formula; symmetry; system; method; result
L10 IrV; -; -; HSE; D(E) averaged from about 0.4 eV below to about 0.4 eV above E_F 0.781 states/eV per atom
niobium hemicarbide; P-3m1, No. 164; Mn_Nb, 1/18 substitution; BLYP; "D(E) averaged from about 0.4 eV below to about 0.4 eV above E_F 0.530 states/eV per atom; electron spin polarization in an energy window around E_F -0.79 %; maximum spin magnetic moment on a single atom 2.409 μB"
InNb3; Pm-3n, No. 223; Ir_In, 1/8 substitution; r²SCAN; D(E) averaged from about 0.4 eV below to about 0.4 eV above E_F 1.125 states/eV per atom
Mn2CoB2; Cmmm; Pd substituting for Co, 1 in 6; HSE; "D(E) averaged from about 0.4 eV below to about 0.4 eV above E_F 0.204 states/eV per atom; electron spin polarization in an energy window around E_F 27.69 %; net μ_spin per cell 49.06 μB; maximum spin magnetic moment on a single atom 3.571 μB"
FeMnSi; P-62m, No. 189; Al_Fe, 16.7% Al doping; HISS; "D(E) averaged from about 0.4 eV below to about 0.4 eV above E_F 0.249 states/eV per atom; electron spin polarization in an energy window around E_F -5.76 %; net μ_spin per cell 29.6 μB; maximum spin magnetic moment on a single atom 3.675 μB"
omega-tungsten diboride; -; Pd_W, 25% Pd doping; r²SCAN; D(E) averaged from about 0.4 eV below to about 0.4 eV above E_F 0.228 states/eV per atom
AuNb3; Pm-3n, No. 223; Zr_Au, 25% Zr doping; HSE; D(E) averaged from about 0.4 eV below to about 0.4 eV above E_F 0.821 states/eV per atom
η-Fe5Si3; -; Li_Fe (8-fold site), 10% Li doping; HSE; "D(E) averaged from about 0.4 eV below to about 0.4 eV above E_F 0.208 states/eV per atom; electron spin polarization in an energy window around E_F -16.52 %; net μ_spin per cell 19.01 μB; maximum spin magnetic moment on a single atom 2.656 μB"
C5HfTa2V2; R3m, No. 160; Si_C (next to 3 Hf and 3 Ta), 1/20 substitution; r2SCAN+SOC; D(E) averaged from about 0.4 eV below to about 0.4 eV above E_F 0.342 states/eV per atom
Zr3Ni; Cmcm; -; r2SCAN+rVV10; D(E) averaged from about 0.4 eV below to about 0.4 eV above E_F 1.030 states/eV per atom
Cu4Si2Ti3; P-62m, No. 189; neutral v_Ti, cell size N_atoms = 27; vdW-DF-cx; D(E) averaged from about 0.4 eV below to about 0.4 eV above E_F 0.578 states/eV per atom
Hf3Zr2TiN6; P-3m1; C substituting for N (site 2 of 3), 1 in 24; r²SCAN; D(E) averaged from about 0.4 eV below to about 0.4 eV above E_F 0.316 states/eV per atom